First-principles data

We ran a learned potential, on a structure that the potential relaxed and DFT didn't on the Sc-Zr-Ta-Al compound ScZrTaAl3 in R3m, No. 160 and found that its volume of the MLFF-optimized structure without DFT optimization is 18.58 A^3/atom, its energy of formation ΔE_f from a machine-learned interatomic potential at the geometry optimized with that potential rather than DFT is -0.417 eV per atom and its MLIP energy above competing phases (MLIP-relaxed structure, no DFT relaxation) is 35 meV per atom.
When ZrAlGe in P4/nmm is calculated with a learned potential, on a structure that the potential relaxed and DFT didn't, the volume of the MLFF-optimized structure without DFT optimization is 17.89 A^3/atom, the energy of formation ΔE_f from a machine-learned interatomic potential at the geometry optimized with that potential rather than DFT is -0.559 eV per atom and the MLIP energy above competing phases (MLIP-relaxed structure, no DFT relaxation) is 81 meV per atom.
When YZrGe2 (yttrium zirconium germanide) in Pmn21, No. 31 is calculated with a learned potential, on a structure that the potential relaxed and DFT didn't, the volume of the MLFF-optimized structure without DFT optimization is 20.27 A^3/atom, the energy of formation ΔE_f from a machine-learned interatomic potential at the geometry optimized with that potential rather than DFT is -0.890 eV per atom and the MLIP energy above competing phases (MLIP-relaxed structure, no DFT relaxation) is 27 meV per atom.
We ran a learned potential, on a structure that the potential relaxed and DFT didn't on Zn4GaVSe8 in P-4 and found that its volume of the MLFF-optimized structure without DFT optimization is 23.33 A^3/atom, its energy of formation ΔE_f from a machine-learned interatomic potential at the geometry optimized with that potential rather than DFT is -0.681 eV per atom and its MLIP energy above competing phases (MLIP-relaxed structure, no DFT relaxation) is 150 meV per atom.